Calculated properties

With PBEsol, we obtain for laurite (ruthenium disulfide) (remark: without LO-TO splitting) a top zone-centre optical mode of 438 cm⁻¹.

With rigid-ion Morse (force field), we obtain for Ba2SrSn3O9 (P-3m1) (remark: without LO-TO splitting) a top zone-centre optical mode of 808 cm⁻¹.